* VNi2 on β-Ga2O3(100): r²SCAN with HSE06 band edges (remark: this method failed its lab check) ΦBn 0.31 eV, ΦBp 3.88 eV
* SiO2(amorphous)/HfO2(largely crystalline) with a layer of 50% Ge–50% Nb mixed oxide: r²SCAN with HSE06's opening (remark: a learned potential made the glass) calculated band gap of the slab 4.332 eV
* Si(001)/PtSi(001) heterointerface with Al atoms occupying Si sites, 0.84×10¹⁴ atoms/cm²: HSE06 (remark: an idealized interface; the same calculation in r2SCAN failed its lab check) energy change on moving the impurity from the main interface site to a substitutional site in the silicon interior 2.23 eV, E(Si site, 3rd atomic layer of Si) − E(main interface site) 1.70 eV, relative energy E_rel at the silicon site in the 4th atomic plane of PtSi (main interface site as reference) -0.01 eV, E(Si site, bulk PtSi) − E(main interface site) -0.18 eV
* ScPd2Ga/GaN (000-1) stack: r²SCAN with HSE06 band edges (remark: this method failed its lab check) ΦBn 0.50 eV, ΦBp 2.65 eV